Computed values

PET-OMAD-S (machine-learned potential) run on Mg6O8Ti (Fm-3m), +1% uniaxial strain along [001] finished: lowest optical phonon at the zone centre (negative if imaginary) = 187.8 cm⁻¹